DFT results

r2SCAN run on Ta at the Ir(111)/TiN(111) coincidence interface with N-terminated TiN, energetically preferred site, 1.02 nm² of interface per solute atom, 16:13 surface cells matched at 13.9°, mismatch strain of 0.8% and 0.8% taken up by TiN (remark: an idealized interface, with no sites tried inside the TiN) finished: minimum Ta-N distance from the solute = 2.10 Å, minimum Ta-Ir distance from the solute = 2.62 Å, Bader charge of the Ta solute = 2.02 e, m_Hirshfeld of the Ta solute = 0.00 μ_B, Voronoi volume of the Ta solute = 13.5 Å^3